Simulation summary

BaFe2S3 (Cmcm) by LDA => calculated density 5.243 g/cm^3, average nearest-neighbor distance ⟨d_NN⟩ 2.286 Å, lattice parameter a 8.480 Å, b-axis lattice constant 10.20 Å, cell parameter along the c axis 5.056 Å, average distance from the S site to the atoms in its nearest-neighbour shell 2.116 Å
ordered Ga0.75Al0.25P (Amm2), at 4.5 gigapascals by PBEsol => volume 19 Å^3/atom
Ni2NCl (P-4m2) by PBEsol => min. optical phonon freq. at Γ (imag. as negative) 146.2 cm⁻¹
CrCoF2Cl2 (Cmmm) by PBE => magnetic moment per atom 0.2 μB/atom
CaIn2Si2 (P4mm), (001) plane strained biaxially by -1% by r2SCAN (remark: doubtful) => N(E) within ~0.2 eV of E_F 0.132 states/eV per atom
InAlO3 (P63/mmc), at 6 gigapascals by PBE => low-frequency dielectric constant 10
ordered In1.5Ga0.5O3 (R3), +3.6% [0001]/[11-20] shear strain by PBE => strain energy 2.948 meV per atom, τ 2.092 GPa
CsCrP2Se7 (C2) by r2SCAN => maximum local spin moment 2.819 μ_B